Q: What does r2SCAN meta-GGA give for Au3Sb2 in C2/c?
A: The ε′(633 nm) is -4.1 and the Im(ε) at 633 nm is 18.

Task: estimate the r2SCAN+rVV10 result for Tl2PdSe2 in Pbam, #55.
Answer: ε′(633 nm) 2.4 and Im(ε) at 633 nm 17

Q: What does r2SCAN meta-GGA give for Ti6VIn in R-3m, #166?
A: The ε′(633 nm) is 6.0 and the Im(ε) at 633 nm is 21.

Task: estimate the r2SCAN meta-GGA result for CaCu5-type SrCu5.
Answer: ε′(633 nm) -7.8 and Im(ε) at 633 nm 9.6

Task: estimate the r2SCAN meta-GGA result for Y2Ni2Ir in C2/c, #15.
Answer: ε′(633 nm) 1.0 and Im(ε) at 633 nm 24

Task: estimate the r2SCAN meta-GGA result for La2Ag2Zn15 in R-3m.
Answer: ε′(633 nm) -7.9 and Im(ε) at 633 nm 26

Task: estimate the r2SCAN meta-GGA result for La2AgAu4Al3 in P-4m2, #115.
Answer: ε′(633 nm) -6.6 and Im(ε) at 633 nm 15

Q: What does r2SCAN+rVV10 give for Ba3Si2N2 in P21/m, #11?
A: The ε′(633 nm) is 7.8 and the Im(ε) at 633 nm is 5.7.

Q: What does r2SCAN meta-GGA give for ZnAs in Imm2, #44?
A: The ε′(633 nm) is 0.39 and the Im(ε) at 633 nm is 4.4.

Q: What does r2SCAN meta-GGA give for Y6Zn5Ga in Cmmm?
A: The ε′(633 nm) is 3.6 and the Im(ε) at 633 nm is 20.

Q: What does r2SCAN meta-GGA give for Y2Au2Al3 in C2/m, #12?
A: The ε′(633 nm) is -6.5 and the Im(ε) at 633 nm is 20.

Task: estimate the r2SCAN+rVV10 result for Ba3Pt4Sb4 in Immm, #71.
Answer: ε′(633 nm) -3.4 and Im(ε) at 633 nm 14

Task: estimate the r2SCAN meta-GGA result for Ce2Rh6P in Fm-3m, #225.
Answer: ε′(633 nm) 15 and Im(ε) at 633 nm 21

Task: estimate the r2SCAN meta-GGA result for GaSn2 in R-3m, #166.
Answer: ε′(633 nm) -47 and Im(ε) at 633 nm 47

Q: What does r2SCAN meta-GGA give for Zr2RuIn in P2/m, #10?
A: The ε′(633 nm) is 1.4 and the Im(ε) at 633 nm is 28.

Q: What does r2SCAN meta-GGA give for Ca2Au5Ga2 in P4/mmm?
A: The ε′(633 nm) is -15 and the Im(ε) at 633 nm is 15.

Q: What does r2SCAN+rVV10 give for La4BiSb2Se in P2/m, #10?
A: The ε′(633 nm) is 9.6 and the Im(ε) at 633 nm is 8.7.

Q: What does r2SCAN meta-GGA give for Nb3VRu in C2/m?
A: The ε′(633 nm) is -6.5 and the Im(ε) at 633 nm is 33.

Task: estimate the r2SCAN+rVV10 result for Ti3NbS8 in R-3m, #166.
Answer: ε′(633 nm) 2.4 and Im(ε) at 633 nm 14

Task: estimate the r2SCAN meta-GGA result for Mg2Rh5AuB2 in P4/mbm, #127.
Answer: ε′(633 nm) -1.8 and Im(ε) at 633 nm 22

Task: estimate the r2SCAN+rVV10 result for La5RhS4 in I4/mmm, #139.
Answer: ε′(633 nm) -1.4 and Im(ε) at 633 nm 4.1

Task: estimate the r2SCAN meta-GGA result for Cu6GaO8 in Fm-3m.
Answer: ε′(633 nm) 3.3 and Im(ε) at 633 nm 3.0

Q: What does r2SCAN meta-GGA give for La3Zn2Ge4 in C2/m, #12?
A: The ε′(633 nm) is 5.0 and the Im(ε) at 633 nm is 21.

Q: What does r2SCAN meta-GGA give for Ta2Pd4Pt in C2/m, #12?
A: The ε′(633 nm) is 14 and the Im(ε) at 633 nm is 24.

Task: estimate the r2SCAN meta-GGA result for MgRh2Sb in P4/mmm, #123.
Answer: ε′(633 nm) 0.88 and Im(ε) at 633 nm 16

Q: What does r2SCAN meta-GGA give for B2 YZn?
A: The ε′(633 nm) is 3.6 and the Im(ε) at 633 nm is 18.

Task: estimate the r2SCAN meta-GGA result for VPd3 in P63/mmc.
Answer: ε′(633 nm) -1.7 and Im(ε) at 633 nm 34

Q: What does r2SCAN+rVV10 give for CaLaY2As4 in P2/m, #10?
A: The ε′(633 nm) is 4.0 and the Im(ε) at 633 nm is 6.5.

Task: estimate the r2SCAN+rVV10 result for BaZnAl in Cmcm.
Answer: ε′(633 nm) -3.3 and Im(ε) at 633 nm 13

Task: estimate the r2SCAN meta-GGA result for Ca2NiSn6 in Amm2, #38.
Answer: ε′(633 nm) -2.1 and Im(ε) at 633 nm 19

Q: What does r2SCAN meta-GGA give for Zr6TiAs2 in P-62m, #189?
A: The ε′(633 nm) is -3.2 and the Im(ε) at 633 nm is 26.

Task: estimate the r2SCAN meta-GGA result for CuAl in Pnma.
Answer: ε′(633 nm) -4.2 and Im(ε) at 633 nm 28